Calculated properties

According to PBEsol with a finer k-mesh on r2SCAN+rVV10 geometries, a shorted capacitor of polar (Pca21) HfO2 (001) between Mo(110) electrodes (8 cation planes thick, bcc Mo strained to fit the film, abrupt single-domain model, polarization counted from cubic fluorite, with 1/2 H added for each outermost cation at its top interface, polarized away from the top interface) (remark: not checked against measurements; includes any change in the interface's reconstruction) has a hydrogenation energy of the interface relative to the stoichiometric one, referenced to H2 at 0 K, uncorrected of -0.48 eV per H added. According to RPBE on r2SCAN+rVV10 geometries, a slab of hexagonal wurtzite AlN(0001) in contact on both sides with the (0001) surface of short-circuited ruthenium electrodes (8 cation planes thick, hcp Ru strained to fit the film, abrupt single-domain model, with 1/3 H added for each outermost cation at its top interface, polarized away from the top interface) (remark: not checked against measurements; includes any change in the interface's reconstruction) has a hydrogenation energy of the interface relative to the stoichiometric one, referenced to H2 at 0 K, uncorrected of 0.61 eV per H added. According to RPBE on r2SCAN+rVV10 geometries, the short-circuited CoSi2/o-Hf0.5Zr0.5O2/CoSi2 heterostructure (polar Pca2_1 phase, Si-terminated electrodes, all layers (001)-oriented) (8 cation planes thick, ordered alloy, fluorite-type CoSi2 strained to fit the film, abrupt single-domain model, polarization counted from cubic fluorite, with 1/2 H added for each outermost cation at its top interface, polarized toward the top interface) (remark: not checked against measurements; the electrode is strained by up to 5.1%; includes any change in the interface's reconstruction) has a hydrogenation energy of the interface relative to the stoichiometric one, referenced to H2 at 0 K, uncorrected of 0.57 eV per H added.